When triclinic C11H12ClO4P (P-1, triclinic) is calculated with HSE06, the calculated least direct gap is 3.53 eV and the calculated band gap with spin-orbit coupling is 3.53 eV. We ran GW (G0W0 from r2SCAN) on rhombohedral HgNa4P2 (R-3m, rhombohedral) and found that its calculated least direct gap is 2.32 eV, its quasiparticle weight at valence top is 0.73, its quasiparticle weight at conduction bottom is 0.78, its calculated band gap with spin-orbit coupling is 2.06 eV and its calculated least direct gap with spin-orbit coupling is 2.30 eV. We ran HSE06 on Ba2HfO2S2 (I4/mmm) and found that its calculated least direct gap is 3.66 eV, its calculated band gap with spin-orbit coupling is 3.53 eV and its calculated least direct gap with spin-orbit coupling is 3.53 eV. When cubic CoH6KSr (F-43m, cubic) is calculated with HSE06, the calculated least direct gap is 4.39 eV and the calculated band gap with spin-orbit coupling is 4.31 eV.